DFT results

## MgAs2O6 (P-31m)
EV93 results
average electronic part of the relative permittivity: 3.465
directionally averaged long-wavelength refractive index: 1.861
refractive index difference n$_e$ − n$_o$: -0.218

## LiCaZn$_4$Ga$_2$Al$_2$ (C222, #21)
PBEsol results
formation enthalpy: -0.2 eV/atom

## CsNaMg$_2$P$_2$ (P4mm, #99)
PBEsol results
remark: without LO-TO splitting
highest-frequency Γ mode without LO–TO splitting: 346 1/cm

## ZrNbV$_4$ (F$\bar{4}$3m, #216)
r2SCAN results
average volume per atom: 16 Å³ per atom

## GaIn$_3$As$_2$BiSb (Cm, #8)
PBEsol results
lowest q = 0 optical phonon frequency ν$_{opt}$ (minus sign if imaginary): 23.63 1/cm

## ScNaTe$_2$ (R3m, #160)
PET-OMAD-S+D3(BJ) (machine-learned potential) results
lowest q = 0 optical phonon frequency ν$_{opt}$ (minus sign if imaginary): 69.99 1/cm

## TiRe$_3$S$_6$Te$_2$ (P3m1, #156)
HSE06+D3(BJ) results
remark: doubtful
average volume per atom: 18 Å³ per atom

## IrNi2Ge4 (R-3m)
MACE-MPA-0 (machine-learned potential) results
remark: without LO-TO splitting
highest-frequency Γ mode without LO–TO splitting: 232 1/cm

## ScGa$_3$Al$_2$ (P$\bar{3}$m1, #164), with the lattice vectors of YGa$_3$Al$_2$
PBEsol results
theoretical electronic band gap: 0.0 eV

## Mo2Ru4AgAl (R-3m)
r2SCAN results
remark: doubtful
resistivity ρ at 300 K: 55 μΩ·cm

## In$_3$AlNAs$_3$ (Cm, #8)
optB88-vdW results
theoretical electronic band gap: 0.0 eV

## Sc$_6$In$_4$AlGa (I4/mmm, #139)
revTPSS results
remark: doubtful: it includes the strain energy of another functional's geometry
formation energy referenced to the P4/mmm phases of Sc$_3$In$_2$Al and Sc$_3$In$_2$Ga: 3.512 meV/atom

## MgLaY (Cmcm, #63)
PBEsol results
DOS near E$_F$ (about ±0.2 eV): 1.083 states/eV per atom
modulus of rigidity (Hill average): 20.57 GPa
isotropic Young's modulus in the Voigt–Reuss–Hill (VRH) scheme: 51.96 GPa
direction-averaged ω$_p$: 2.977 eV
direction-averaged ρλ: 16.62 10⁻¹⁶ Ω m²
polycrystalline Poisson's ratio ν (Hill average): 0.263

## InGa$_2$Al$_2$N$_5$ (Imm2, #44)
r2SCAN results
electron effective mass m*: 0.22 m0

## SrLaAgCu (F-43m)
PET-OMat-S (machine-learned potential) results
remark: without LO-TO splitting
highest-frequency Γ mode without LO–TO splitting: 122 1/cm

## Mg$_4$ZnS$_2$TeSe$_2$ (Cm, #8)
MACE-MPA-0 (machine-learned potential) results
average volume per atom: 26 Å³ per atom